Crystal & Space group & Theory & Remark & Formation enthalpy [eV per atom] \\
\hline
tetragonal Cs2InBr4Cl & I4mm & TPSS & doubtful: it includes the strain energy of another functional's geometry & -1.50 \\